First-principles data

## hydrogen interstitial (H_i) in low-density amorphous InGaZnO4, density 5.24 g/cc, structure 8, 168 atoms per cell
r2SCAN results
remark: a learned potential made the glass; not checked against measurements
mean energy over all O sites, relative to the most stable form found (charge +1): 0.96 eV
standard deviation of the energy over all O sites (charge +1): 0.37 eV